Ga₄AlP₂As₃ (#160) by DFT-LDA → volume per atom 21.2 A^3/atom
Mg₂HgZnTe₄ (#25) by DFT-LDA → volume per atom 31.7 A^3/atom